Calculated properties

[PET-OMat-S+D3(BJ) (machine-learned potential)] Cs4Na2AsP (space group P-6m2): Hill shear modulus = 7.51 GPa, E_VRH = 18.47 GPa, C11 = 28.75 GPa, C12 = 10.32 GPa, C13 = 8.37 GPa, C33 = 9.44 GPa
[MACE-MPA-0 (machine-learned potential)] V₅Fe (space group Cmmm, no. 65) (remark: without LO-TO splitting): ω_max(Γ) = 280 cm-1